compound	space group	system	method	remark	result
InAl3Sb2As2	P1	-	HSE06	-	electron effective mass 0.13 m_e
Ge5Se6	C2/m	V_Ge× (site 1 of 3), 33-atom supercell, Ge-rich conditions	SG4	doubtful: it includes the strain energy of another functional's geometry	formation energy 1.13 eV
Li2TiO3 (lithium metatitanate)	C2/c	(010) surface, slab thickness = 8.6 Å	rigid-ion Morse (force field)	-	surface energy 2.11 J/m2
low-cristobalite beryllium fluoride	-	F_i×, 48-atom supercell, Be-rich conditions	MACE-MPA-0 (machine-learned potential)	-	formation energy 4.65 eV
Ba3OS2	P-3m1	neutral Ba vacancy (next to 3 O and 3 S), 24-atom cell	r2SCAN	-	net spin moment of the cell 1.999 μB; largest spin moment on one atom 0.184 μB
ordered Ge0.875Si0.125	Pm	V_Ge× (site 4 of 7), 32-atom supercell, Si-rich conditions	r2SCAN	-	formation energy 2.92 eV
antifluorite magnesium germanide	-	Ge_Mg×, 24-atom supercell, Ge-rich conditions	r2SCAN	-	formation energy 1.14 eV
CaMgRuH6	F-43m	Fe_Ru, 1 out of 4	r2SCAN	-	substitution energy 0.95 eV